According to the Bethe-Salpeter equation for an X-ray absorption spectrum (on r²SCAN's bands), copper beryllium gallium telluride (CuBe2GaTe4) (I-42m, no. 121) has a X-ray absorption cross section at the first maximum of the beryllium K edge from the Bethe–Salpeter equation of 9.00 Mb.
According to linear response in r²SCAN, scandium germanide (Sc3Ge7) (Cmmm, no. 65) has an electron-phonon coupling constant of 0.52.
At the r²SCAN+rVV10 level, Ag2AsSe3 (Imm2, no. 44) shows a V/N of 25.2 Å³ per atom.
According to r2SCAN, a (1-10)-oriented surface of BGGSe (BaGa2GeSe6) (P1, no. 1) has a surface energy of 0.40 J m-2.